We ran r²SCAN on a Zn atom (bonded to 4 O; 2.98 Å from the defect) at an O vacancy holding two H (charge +2; as one H on metal and a hydroxyl; the missing O was bonded to 2 In and 1 Zn; nearest metals In at 2.0 Å, Zn at 2.5 Å, Zn at 2.8 Å, Zn at 3.7 Å and Ga at 4.0 Å) in low-density a-InGaZnO4 (ρ = 4.75 g/cm³) (remark: such values missed their lab check; a learned potential made the glass; includes a lasting rearrangement of the glass) and found that its nuclear quadrupole coupling constant C_Q of ⁶⁷Zn is 20.0 MHz and its quadrupolar asymmetry parameter ηQ is 0.42.